Computed values

Crystal	Functional	Remark	Activation barrier from the adsorbed reactant [eV]
*Rh(PF3) → *Rh + *PF3 on Rh(100)	RPBE//rev-vdW-DF2	a ligand is bound by another atom than usual; the saddle is mainly another motion than the bond's breaking	0.02